| crystal | symmetry | system | theory | remark | result |
|---|---|---|---|---|---|
| AgTeF6 | Fm-3m, no. 225 | (110) surface, 9.1 Å slab | DFT (PBEsol) | - | calculated electronic band gap 0.00 eV |
| Au8In | C2/m, no. 12 | C_i[0], indium-rich, 27 atoms/cell | hybrid DFT (HSE06) | doubtful: it includes the strain energy of another functional's geometry | E_form 5.03 eV |
| V5Mo | C2/m, no. 12 | (100) surface, 11.0 Å slab | hybrid DFT (HSE06) | - | workfunction 3.89 eV |
| Pt2Pd2Ni5 | C2/m, no. 12 | - | AM05 | - | N(E) within ~0.2 eV of EF 1.648 states/eV per atom; degree of spin polarisation around EF -68.78 %; highest spin moment of any atom 0.786 μB |